gas-phase reaction SiBr4 + H2O → SiBr3(OH) + HBr by PBE0-D3(BJ) → reaction enthalpy at 298 K -14.4 kJ/mol, reaction entropy at 298 K and 1 bar 21 J/(mol K)
the gas-phase reaction SiCl3OH → SiCl2O + HCl by rev-vdW-DF2//PBE0-D3(BJ) (remark: not checked against measurements) → reaction enthalpy at 298 K 253.8 kJ/mol
the gas-phase reaction SbBr3 + HF → SbFBr2 + HBr by r2SCAN-D4//PBE0-D3(BJ) (remark: not checked against measurements) → reaction enthalpy at 298 K 21.9 kJ/mol
the gas-phase reaction Rh(acnac)3 + H2 → RhH(acnac)2 + Hacnac, acnac: 4-methylamino-3-penten-2-onato by PBE0-D3(BJ) (remark: not checked against measurements) → reaction enthalpy at 298 K 50.2 kJ/mol, reaction entropy at 298 K and 1 bar 116 J/(mol K)
gas-phase protolysis WH2Cp2 + HI → WH2CpI + CpH by ωB97M-V//ωB97X-D3(BJ) (remark: this method missed its lab check on transition metals' reaction enthalpies) → reaction enthalpy at 298 K 133.6 kJ/mol, Gibbs energy of reaction at 100 °C and 1 bar 113.4 kJ/mol, Gibbs energy of reaction at 200 °C and 1 bar 108.3 kJ/mol, Gibbs energy of reaction at 300 °C and 1 bar 103.4 kJ/mol, Gibbs energy of reaction at 400 °C and 1 bar 98.7 kJ/mol
gas-phase reaction Zr(NHMe)(OMe)3 → ZrH(OMe)3 + HN=CH2 by CCSD(T)//PBE0-D3(BJ) (remark: not checked against measurements) → reaction enthalpy at 298 K 192.7 kJ/mol
gas-phase reaction WOBr3 → WOBr2 + Br by RPBE//PBE0-D3(BJ) (remark: not checked against measurements; a ground state's spin is unsure) → reaction enthalpy at 298 K 286.8 kJ/mol
the gas-phase oxygen transfer WO2Cl2 + CO → WOCl2 + CO2 by PW6B95-D3(BJ)//ωB97X-D3(BJ) (remark: the same calculation in ωB97M-V missed its lab check on transition metals' reaction enthalpies; strong spin-orbit coupling is left out) → reaction enthalpy at 298 K 114.9 kJ/mol
gas-phase reaction TaI4 → TaI3 + I by PBE0-D3(BJ) (remark: not checked against measurements) → reaction enthalpy at 298 K 301.3 kJ/mol, reaction entropy at 298 K and 1 bar 149 J/(mol K)
the gas-phase reaction SiMe3Cl + H2O → SiMe3(OH) + HCl by r2SCAN-D4//PBE0-D3(BJ) → reaction enthalpy at 298 K 10.8 kJ/mol
gas-phase oxidative addition Ru(cymene) + H2 → RuH2(cymene), cymene: p-cymene by r2SCAN-D4//ωB97X-D3(BJ) (ωB97X-V for some structures) (remark: the same calculation in ωB97M-V missed its lab check on transition metals' reaction enthalpies) → reaction enthalpy at 298 K -158.9 kJ/mol
gas-phase abstraction Ni(EtCp)2 + H → Ni(cyclo[C(CH2CH2)CHCHCHCH])(EtCp) + H2 by PW6B95-D3(BJ)//ωB97X-D3(BJ) (remark: the same calculation in ωB97M-V missed its lab check on transition metals' reaction enthalpies) → reaction enthalpy at 298 K -11.9 kJ/mol